DFT results

Formula, Case, Functional, Remark, Distance of closest approach (at 1 eV) [Å], Distance of closest approach (at 3 eV) [Å], Distance of closest approach (at 10 eV) [Å], Distance of closest approach (at 30 eV) [Å], Distance of closest approach (at 100 eV) [Å], Distance of closest approach (at 300 eV) [Å]
an isolated pair of neutral F and Ni atoms, "lowest electronic state found, head-on collision, by centre-of-mass energy", scalar-relativistic ωB97M-V, not checked against measurements, 1.301, 1.254, 1.146, 0.991, 0.772, 0.572